First-principles data

- bare Cu(100) surface, surface Cu atom (bonded to 8 Cu, and to Ti of the adsorbate; level with the adsorbate-free surface's top heavy atom; one of 3 alike) beside the adsorbed product of the step Ti(NMe2)4 → Ti(NMe2)3* + NMe2*, coverage = 0.99/nm2: r2SCAN on r2SCAN+rVV10 geometries (remark: the product may have lower forms) Bader atomic charge q(Cu) in the electronic ground state -0.12 e, final-state partial charge on Cu from Bader analysis, including the charge of the core hole 0.34 e, range (max − min) of Cu 2p3/2 shifts over like atoms in the initial-state approximation 0.20 eV